PBE gives a 2D sheet of Mg4I5Br3 (+1.5% biaxial strain in its plane) a mean distance to the closest neighbouring atom of 2.826 Å, an out-of-plane distance between the outermost atoms of 3.426 Å, a shortest Mg nearest-neighbour distance of 2.732 Å and a longest Mg–X distance (X = first-shell neighbor) of 2.956 Å.
PBE gives a sheet of NiSe (+4% biaxial strain in its plane) a mean distance to the closest neighbouring atom of 2.352 Å, an out-of-plane distance between the outermost atoms of 2.392 Å, a shortest Ni nearest-neighbour distance of 2.352 Å and a longest Ni–X distance (X = first-shell neighbor) of 2.352 Å.
PBEsol predicts that Cu2Cr2PAs (space group P4mm, #99) (+1.8% shear strain between [110] and [001]) has a mean distance to the closest neighbouring atom of 2.375 Å, a shortest Cu nearest-neighbour distance of 2.414 Å and a longest Cu–X distance (X = first-shell neighbor) of 2.966 Å.
r2SCAN gives ScBN2 (space group P3m1, #156) (on the lattice of AlBN2) a mean distance to the closest neighbouring atom of 1.644 Å and a ⟨d⟩ from the Sc site to its 4 NNs of 1.877 Å.
r2SCAN predicts that α-SnCN2H5I3 (space group Amm2) (+3% uniaxial strain along [010], other dimensions held) has a mean distance to the closest neighbouring atom of 1.692 Å, a shortest Sn nearest-neighbour distance of 2.964 Å and a longest Sn–X distance (X = first-shell neighbor) of 3.905 Å.
PBE+D3(BJ) predicts that gallium aluminum telluride (Ga5Al3Te8) (space group P3m1, #156) (on the lattice of Ga5Al3Se8) has a mean distance to the closest neighbouring atom of 2.480 Å and a ⟨d⟩ from the Te site to its 3 NNs of 2.576 Å.
PBE gives titanium gallium nitride (Ti3GaN4) (space group Pm-3m, #221) (on the lattice of ScTi3N4) a mean distance to the closest neighbouring atom of 2.155 Å and a ⟨d⟩ from the Ga site to its 6 NNs of 2.155 Å.
PBE predicts that tin germanide (SnGe7) (space group Pmm2, #25) (+1.6% biaxial strain in the (001) plane, other dimensions held) has a mean distance to the closest neighbouring atom of 2.544 Å, a shortest Sn nearest-neighbour distance of 2.631 Å and a longest Sn–X distance (X = first-shell neighbor) of 2.831 Å.
PBEsol gives TiMo intermetallic (space group Cmmm, #65) (+2.25% shear strain between [100] and [010]) a mean distance to the closest neighbouring atom of 2.639 Å, a shortest Mo nearest-neighbour distance of 2.639 Å and a longest Mo–X distance (X = first-shell neighbor) of 3.141 Å.
PBE gives a 2D sheet of molybdenum selenide (MoSe2) (+3% biaxial strain in its plane) a mean distance to the closest neighbouring atom of 2.565 Å, an out-of-plane distance between the outermost atoms of 3.275 Å, a shortest Mo nearest-neighbour distance of 2.565 Å and a longest Mo–X distance (X = first-shell neighbor) of 2.565 Å.
LDA gives a sheet of TaS2 (+1.6% biaxial strain in its plane) a mean distance to the closest neighbouring atom of 2.456 Å, an out-of-plane distance between the outermost atoms of 3.013 Å, a shortest Ta nearest-neighbour distance of 2.456 Å and a longest Ta–X distance (X = first-shell neighbor) of 2.456 Å.
PBE predicts that potassium tantalum niobium oxide (K2TaNbO6) (space group Fm-3m, #225) (-2.4% biaxial strain in the (001) plane, other dimensions held) has a mean distance to the closest neighbouring atom of 2.133 Å, a shortest K nearest-neighbour distance of 2.777 Å and a longest K–X distance (X = first-shell neighbor) of 2.811 Å.
r2SCAN gives a 2D sheet of MoSeTe a mean distance to the closest neighbouring atom of 2.611 Å, an out-of-plane distance between the outermost atoms of 3.537 Å, an a of 3.405 Å and a ⟨d⟩ from the Mo site to its 6 NNs of 2.647 Å.
PBEsol predicts that HFeO2 (space group Pmn2_1, #31) (+2.4% biaxial strain in the (001) plane, other dimensions held) has a mean distance to the closest neighbouring atom of 1.367 Å, a shortest H nearest-neighbour distance of 1.052 Å and a longest H–X distance (X = first-shell neighbor) of 1.052 Å.
r2SCAN predicts that indium aluminum arsenide (InAlAs2) (space group P-3m1, #164) (on the lattice of GaAlAs2) has a mean distance to the closest neighbouring atom of 2.610 Å and a ⟨d⟩ from the In site to its 6 NNs of 2.751 Å.
rVV10 predicts that Pb2Ge2Se3Te3 (space group Cm, #8) (on the lattice of Pb2Si2Se3Te3) has a mean distance to the closest neighbouring atom of 2.746 Å and a ⟨d⟩ from the Ge site to its 5 NNs of 2.730 Å.
PBE+D3(BJ) gives Bi3SbTe6 (space group Pm, #6) (+4.5% biaxial strain in the (001) plane, other dimensions held) a mean distance to the closest neighbouring atom of 3.115 Å, a shortest Sb nearest-neighbour distance of 3.008 Å and a longest Sb–X distance (X = first-shell neighbor) of 3.307 Å.
PBEsol predicts that monoclinic ZrO2 (+3% biaxial strain in the (001) plane, other dimensions held) has a mean distance to the closest neighbouring atom of 2.114 Å, a shortest Zr nearest-neighbour distance of 2.085 Å and a longest Zr–X distance (X = first-shell neighbor) of 2.367 Å.
PBEsol gives hafnium tungsten titanium oxide (HfWTi2O8) (space group C222, #21) (+3% biaxial strain in the (001) plane, other dimensions held) a mean distance to the closest neighbouring atom of 1.991 Å, a shortest Ti nearest-neighbour distance of 1.988 Å and a longest Ti–X distance (X = first-shell neighbor) of 2.086 Å.
rVV10 predicts that Ge2V2Te5 (space group P-3m1, #164) (+4.5% shear strain between [1-100] and [11-20]) has a mean distance to the closest neighbouring atom of 2.844 Å, a shortest V nearest-neighbour distance of 2.734 Å and a longest V–X distance (X = first-shell neighbor) of 2.985 Å.
PBE gives zirconium nitride (ZrN) (space group P6_3/mmc, #194) (+1.5% shear strain between [11-20] and [0001]) a mean distance to the closest neighbouring atom of 2.279 Å, a shortest N nearest-neighbour distance of 2.279 Å and a longest N–X distance (X = first-shell neighbor) of 2.308 Å.
PBEsol predicts that Ge5SiN8 (space group Pm, #6) (+1% uniaxial strain along [010], other dimensions held) has a mean distance to the closest neighbouring atom of 1.813 Å, a shortest N nearest-neighbour distance of 1.741 Å and a longest N–X distance (X = first-shell neighbor) of 1.876 Å.
PBEsol predicts that a sheet of PbTiCl3I3 (+1.6% biaxial strain in its plane) has a mean distance to the closest neighbouring atom of 2.578 Å, an out-of-plane distance between the outermost atoms of 2.978 Å, a shortest Cl nearest-neighbour distance of 2.265 Å and a longest Cl–X distance (X = first-shell neighbor) of 2.265 Å.
PBEsol predicts that MoCrGe2S2 (space group P2/m, #10) (+3% biaxial strain in the (001) plane, other dimensions held) has a mean distance to the closest neighbouring atom of 2.399 Å, a shortest S nearest-neighbour distance of 2.257 Å and a longest S–X distance (X = first-shell neighbor) of 2.357 Å.
PBE+D3(BJ) predicts that niobium tungsten molybdenum selenide (NbWMo2Se8) (space group Pmm2, #25) (+1.6% biaxial strain in the (010) plane, other dimensions held) has a mean distance to the closest neighbouring atom of 2.549 Å, a shortest Mo nearest-neighbour distance of 2.547 Å and a longest Mo–X distance (X = first-shell neighbor) of 2.547 Å.
r2SCAN predicts that LuAlSi2O7 (space group C2/c, #15) (on the lattice of LuScSi2O7) has a mean distance to the closest neighbouring atom of 1.726 Å and a ⟨d⟩ from the Al site to its 6 NNs of 2.107 Å.
r2SCAN gives Si7Ge (space group P-43m, #215) (+2.4% biaxial strain in the (001) plane, other dimensions held) a mean distance to the closest neighbouring atom of 2.400 Å, a shortest Ge nearest-neighbour distance of 2.429 Å and a longest Ge–X distance (X = first-shell neighbor) of 2.429 Å.
r2SCAN gives TiSi3O8 (space group Immm, #71) (on the lattice of SnSi3O8) a mean distance to the closest neighbouring atom of 1.810 Å and a ⟨d⟩ from the Ti site to its 6 NNs of 1.949 Å.
PBE gives tin silicide (SnSi2) (space group Imm2, #44) (+3.38% shear strain between [010] and [001]) a mean distance to the closest neighbouring atom of 2.453 Å, a shortest Sn nearest-neighbour distance of 2.597 Å and a longest Sn–X distance (X = first-shell neighbor) of 2.648 Å.
PBEsol gives monoclinic Nb6C5 (+2.4% biaxial strain in the (001) plane, other dimensions held) a mean distance to the closest neighbouring atom of 2.143 Å, a shortest C nearest-neighbour distance of 2.103 Å and a longest C–X distance (X = first-shell neighbor) of 2.299 Å.
PBEsol gives potassium copper manganese sulfide (KCu3MnS4) (space group P-43m, #215) (+1.5% biaxial strain in the (001) plane, other dimensions held) a mean distance to the closest neighbouring atom of 2.315 Å, a shortest Mn nearest-neighbour distance of 2.166 Å and a longest Mn–X distance (X = first-shell neighbor) of 2.166 Å.
PBE gives a 2D sheet of GeSe (-0.8% uniaxial strain in its plane, at right angles to a shortest lattice vector) a mean distance to the closest neighbouring atom of 2.555 Å, an out-of-plane distance between the outermost atoms of 1.448 Å, a shortest Se nearest-neighbour distance of 2.555 Å, a longest Se–X distance (X = first-shell neighbor) of 2.563 Å and an in-plane strain perpendicular to the loading direction of 0.178 %.